LaRh2B2P (I4/mmm)
functional: r2SCAN-L
formation enthalpy: -0.68 eV atom⁻¹

AgScSnO4 (I-4)
functional: LDA
remark: doubtful: it includes the strain energy of another functional's geometry
formation enthalpy: -1.89 eV atom⁻¹